First-principles data

compound & space group & case & theory & remark & result & experiment \\
\hline
Ho₂I₂Se & R3̄m & - & r²SCAN+D4 & - & interlayer sliding barrier 0.87 meV/Å^2; energy barrier for interlayer sliding at the more resistant gap if two exist 0.87 meV/Å^2 & - \\
B₂CdO₆Ti & R3̄ & - & r²SCAN & - & formation energy -2.59 eV per atom & - \\
Y4Al2O9 & P21/c & Co on Al's site & the study of a defect (r²SCAN, along one configuration coordinate) & - & full width at half-maximum (FWHM) of the defect-related PL band at 300 K 0.68 eV; defect electron-phonon coupling strength (Huang-Rhys S) 15.3 & - \\
NiRh₂Sr₂ & Cmce & - & r²SCAN & - & bulk modulus B 69 GPa & - \\
Ag32Sn7MoSe32 & Cm & - & r²SCAN+rVV10 & - & bulk modulus B 42 GPa & - \\
CGaTa₂ MAX phase(0001) & - & - & r²SCAN & on the Ta side of (0001), next to Ta & ΔE‡_diss(NH₃*, r²SCAN) 0.78 eV; adsorption energy ΔE_ads of NH₃ dissociated into neighboring fragments, calculated with r2SCAN -2.37 eV; r²SCAN transition state energy for dissociative chemisorption of NH₃ -0.244 eV & - \\
Ba₃O₅Si & I4/mcm & - & G0W0@r²SCAN, before the exciton & - & calculated G₀W₀ quasiparticle gap (excitonic effects neglected) 5.76 eV & - \\
BGdNi₃Zn & P6/mmm & - & r²SCAN & - & maximum local moment m_max 7.10 μB; saturation magnetic polarisation J_s 1.09 T; magnitude of the spin polarization at the Fermi level 16 %; energetic preference for ferromagnetism over the lowest-lying alternative ordering 14 meV per magnetic atom & - \\
O₆SbScZn₂ & R3 & - & HSE & - & calculated minimum direct energy gap 4.57 eV; crystallographic density D_x 5.90 g/cm^3; energy above the lowest-energy combination of other phases 15 meV atom⁻¹ & - \\
Bi₂Pb₂Te₅ & P3̄m1 & - & r²SCAN+rVV10 & - & crystallographic density D_x 7.80 g/cm^3; energy above the lowest-energy combination of other phases 3 meV atom⁻¹; cohesion energy 2.99 eV per atom & Bi2Pb2Te5 (Pb2Bi2Se5 type, P-3m1): density 8.1 g/cm³ (film, from lattice parameters, electron diffraction) \\
BiInTe & Pnma & - & r²SCAN, over all directions & - & electron effective mass m* 0.22 m_e & - \\
Bi₃GeS₆ & R3̄ & - & HSE & - & calculated bandgap energy 0.49 eV & - \\
Co₂CuGeSn & P6̄m2 & - & r²SCAN+rVV10 & - & total magnetic moment per atom 0.00 μB/atom & - \\
Pd4GaSi & Pmc21 & (010) surface & r²SCAN & - & surface energy per unit area 1.40 J m-2 & - \\
BiMg32Nb15O72 & P3 & - & HSE & - & calculated band gap with SOC 4.23 eV & - \\
Al₁₅Ga₃₂LuO₇₂ & P3 & - & r²SCAN & - & formation energy -2.47 eV per atom & - \\
B₂O₃-I & - & - & a fit to the RPA's screening (on r²SCAN's bands) & - & screening wavenumber 1.47 Å⁻¹ & - \\
BaCaTe₄ & I422 & - & r²SCAN+rVV10 & - & Wulff-averaged surface energy 0.45 J m-2; flatness of the crystal's equilibrium form 1.16; particle elongation (Gibbs–Wulff construction) 1; particle sphericity from the Wulff construction 0.93; E_form (5 nm NP) -1.161 eV per atom & - \\
HgK₂Te₂ & Ibam & - & HSE & - & calculated minimum direct energy gap 2.05 eV & - \\
SbSc₆Se₃ & P2₁/m & - & r²SCAN & - & total magnetic moment per atom 0.00 μB/atom & - \\
As₃Te₄ & R3̄m & - & DFT-LDA & - & average volume per atom 25.7 Å³ per atom & - \\
AsInTe₃ & C2/m & - & r²SCAN & - & crystallographic density D_x 5.65 g/cm^3; energy above the lowest-energy combination of other phases 36 meV atom⁻¹; cohesion energy 2.60 eV per atom & - \\
α-Hg & R3̄m & - & r²SCAN+rVV10 & - & total magnetic moment per atom 0.00 μB/atom & - \\
AlMgO₄Sc(112̄0) & R3m & - & r²SCAN+rVV10 & - & electron affinity at the semilocal level 0.86 eV; IE (semilocal DFT) 5.94 eV & - \\
CaCu9Si2 & I41/amd & (210) surface & r²SCAN & on (210), next to Cu & ΔE‡_diss(H₂*, r²SCAN) 0.20 eV; kinetic barrier to dissociative adsorption of H₂ gas with the r2SCAN meta-GGA 0.082 eV; r²SCAN transition state energy for dissociative chemisorption of H₂ 0.08 eV & - \\
post-perovskite CaO₃Pt(130) & - & - & r²SCAN+rVV10 & - & electron affinity at the semilocal level 2.69 eV; IE (semilocal DFT) 4.37 eV & - \\
C₂I₉La₅ & P1̄ & - & r²SCAN+rVV10 & - & average volume per atom 35.6 Å³ per atom & - \\
RuTa₂ & I4/mmm & - & r²SCAN & - & total magnetic moment per atom 0.07 μB/atom & - \\
ScCo & Pm-3m & (110) surface & BEEF-vdW, on RPBE's structures & - & adsorption energy ΔE_O calculated with the BEEF-vdW functional -2.29 eV; adsorption energy ΔE_N calculated with the BEEF-vdW functional -1.86 eV; BEEF-vdW adsorption energy of N relative to that of O 0.43 eV & - \\
La3IrSn & Pnma & neutral La vacancy & r²SCAN & - & change in net magnetic moment per vacancy 0.00 μB & - \\
GeHf₁₅O₅₆Y₁₆ & R3̄m & - & r²SCAN & - & crystallographic density D_x 7.43 g/cm^3; energy above the lowest-energy combination of other phases 33 meV atom⁻¹; cohesion energy 7.46 eV per atom & - \\
Ra3Ru2O7 & I4/mmm & - & r²SCAN & - & average volume per atom 15.2 Å³ per atom & - \\